Computed values

formula & symmetry & theory & remark & electron effective mass [electron masses] \\
\hline
AlBr$_6$Rh & C2, no. 5 & rVV10 & doubtful & 1.44 \\
Na3BiS4 & I-43m & r²SCAN+D4 & - & 0.64 \\
BaCs$_2$SSe$_3$Zn$_2$ & Cm, no. 8 & r2SCAN & - & 0.30 \\
ClOP & P4/nmm, no. 129 & BLYP+D3 & - & 0.30 \\
Ag$_2$Rb$_2$Se$_4$Ti & C222, no. 21 & rVV10 & doubtful & 0.97 \\
Sr3AsBr3 & Pm-3m, cubic & HISS & - & 0.40 \\
Al$_2$Ga$_2$SeTe$_5$ & P1, no. 1 & r2SCAN & doubtful & 0.49 \\
AlGa$_2$InSb$_4$ & Amm2, no. 38 & HSE06 & doubtful & 0.05 \\
As$_2$Ba$_2$Ca$_2$O & I4/mmm, no. 139 & r2SCAN & - & 0.24 \\
AgBeNaSe$_4$Si & I$\bar{4}$, no. 82 & r2SCAN & - & 0.19 \\
Cd$_3$HgSSeTe$_2$ & Amm2, no. 38 & HSE06 & - & 0.08 \\
MoO$_4$Sn & P2$_1$3, no. 198 & r²SCAN+rVV10 & - & 4.43 \\
Au$_2$Bi$_2$CsK$_3$ & Pm, no. 6 & r2SCAN & - & 0.29 \\
As$_2$BaBeSr & Cmc2$_1$, no. 36 & HSE12s+SOC & doubtful: the gap is so narrow that the bands may be inverted & 0.58 \\
Al$_6$As$_2$PSb$_3$ & P3m1, no. 156 & SCAN+rVV10 & - & 0.23 \\
AlGeO$_8$Sc$_3$ & Cm, no. 8 & r2SCAN & doubtful & 0.90 \\
Al$_3$GaS$_2$Se$_2$ & Pm, no. 6 & rVV10 & - & 0.43 \\
Ga3BP3As & Amm2 & MGGAC & - & 0.36 \\
SOCl$_2$ (thionyl dichloride) & P2$_1$/m, no. 11 & PBEsol+D3(BJ) & doubtful & 2.40 \\
SbAsTe3 & Cm & HSE06+D3(BJ) & - & 0.19 \\
Bi$_2$GeSb$_2$Te$_7$ & P$\bar{3}$m1, no. 164 & rVV10 & doubtful: the gap is so narrow that the bands may be inverted & 0.13 \\
CaPb$_2$SnTe$_4$ & P2/m, no. 10 & PBEsol & doubtful & 0.12 \\
C$_3$Lu$_2$N$_6$ & C2/m, no. 12 & r2SCAN & - & 0.76 \\
BaCa3Be2N4 & Amm2 & PBEsol & - & 0.31 \\
AuBrRb$_2$ & R$\bar{3}$m, no. 166 & PBEsol & - & 0.38 \\
F$_4$LaLu$_3$Se$_4$ & Imm2, no. 44 & rev-vdW-DF2 & doubtful & 2.11 \\
HgMg$_2$S$_4$Zn & P$\bar{4}$2m, no. 111 & PBEsol & - & 0.18 \\
AlAs$_3$BGa & P3m1, no. 156 & SCAN & - & 0.12 \\
ZnAl2SnN4 & I-4 & r2SCAN & - & 0.23 \\
RbScMnCl6 & P312 & r2SCAN & doubtful & 4.16 \\
Cs2K2OIBr & I4mm & r²SCAN+D3(BJ)-ATM & - & 0.38 \\
Al$_3$AsInSb$_3$ & R3m, no. 160 & HSE06 & - & 0.09 \\